Simulation summary

formula; symmetry; case; method; remark; result
theta-alumina; -; (Si_Al–Vac_O) defect complex, charge 0, spin 1/2, on the Al site with 4 O at a mean 1.77 Å and the O site with 3 Al at a mean 1.79 Å, about C1 symmetry, nucleus: O with 1 Si at 1.70 Å and 2 Al at 1.88 to 1.94 Å, 4.27 Å from the atom with the most spin; HSE06 hybrid DFT; the sign means little, as η is near 1; "¹⁷O nuclear quadrupole coupling e²Qq/h -3.30 MHz; ηQ 0.96"
monoclinic HfO2; P21/c; S on O's site next to Ti on Hf's site, charge -2, spin 1, on the O site with 3 Hf at a mean 2.08 Å, about C1 symmetry, nucleus: O with 3 Hf at 2.10 to 2.15 Å and 1 Ti at 2.22 Å, 2.22 Å from the atom with the most spin; DD-PBE0 on HSE06 geometries; the sign means little, as η is near 1; ¹⁷O nuclear quadrupole coupling e²Qq/h 0.80 MHz